First-principles data

Within r2SCAN, neutral Cu_i in ordered CdS0.5Te0.5 in R3m, rhombohedral (supercell of 48 atoms) is found to have a theoretical widest DOS gap near the Fermi level EF of 0.394 eV and a theoretical energy gap between occupied and unoccupied states of 0.000 eV.
Bi_Si in La2SiO5 in P21/c, monoclinic (site fraction 1/4) was studied in HSE06, where its ΔE_sub equals 8.68 eV.
The (010) facet of BiCuSrS3 in P21/m, monoclinic (7.9 Å thick film) was studied in r2SCAN, where its surface energy γ equals 0.57 J m-2.
Within r2SCAN, Pd_Ag (site 2 of 2) in CuAg2PTe4 in I-4, tetragonal (site fraction 1/8) is found to have a ΔE_sub of 0.08 eV.